First-principles data

At the r2SCAN with spin–orbit coupling level, holes in CuAu-ordered InGaP2 (space group P-4m2) shows a S at carrier concentration 1e+18 cm⁻³ and T = 300 K of 466 μV/K, a S at carrier concentration 1e+19 cm⁻³ and T = 300 K of 278 μV/K, a S at carrier concentration 1e+20 cm⁻³ and T = 300 K of 124 μV/K and a S at carrier concentration 1e+21 cm⁻³ and T = 300 K of 46 μV/K.